{"formula": "Fe₂O₃", "sg": "No. 167", "xc": "r2SCAN meta-GGA", "remark": "doubtful: the cells may be in different spin or electronic states, so their differences needn't come from the stated change", "density of electronic states g(E) within roughly 0.4 eV on either side of the Fermi level [states/eV per atom]": 0.284}
{"formula": "rutile VO₂", "case": "ruthenium atom occupying a vanadium lattice site (Ru_V), 25% Ru substitution", "xc": "HSE03", "remark": "doubtful", "total magnetization of the cell [Bohr magnetons]": 1, "largest local magnetic moment (spin contribution) [Bohr magnetons]": 1.488}
{"formula": "Ti3InS6", "sg": "R-3", "case": "neutral In vacancy, 40-atom cell", "xc": "rMS-RPBEl", "density of electronic states g(E) within roughly 0.4 eV on either side of the Fermi level [states/eV per atom]": 0.360}
{"formula": "MgLa4Ru", "sg": "F-43m", "case": "Mn substituting for Ru, 1 in 4", "xc": "PET-OMat-S (machine-learned potential)", "substitution energy E_sub [eV]": 1.69}
{"formula": "K₄HClBr₂", "sg": "No. 10", "case": "neutral interstitial copper (Cuᵢ), 32-atom supercell", "xc": "r²SCAN+D3(BJ)", "total magnetization of the cell [Bohr magnetons]": 1, "largest local magnetic moment (spin contribution) [Bohr magnetons]": 0.100}
{"formula": "Ni₂B(001)", "sg": "No. 62", "case": "9.3-Å-thick slab", "xc": "GGA-PBEsol", "density of electronic states g(E) within roughly 0.2 eV on either side of the Fermi level [states/eV per atom]": 0.592}
{"formula": "Cd₃Zn₅S₄Te₄", "sg": "No. 156", "case": "bismuth atom occupying a tellurium lattice site (BiTe) (site 4 of 4), substituted fraction x = 1/12", "xc": "GGA-PBEsol", "substitution energy E_sub [eV]": 1.56}
{"formula": "TiRu₄Al₃", "sg": "No. 139", "case": "platinum atom occupying a ruthenium lattice site (PtRu), substituted fraction x = 1/16", "xc": "HSE06 hybrid DFT", "density of electronic states g(E) within roughly 0.4 eV on either side of the Fermi level [states/eV per atom]": 0.464}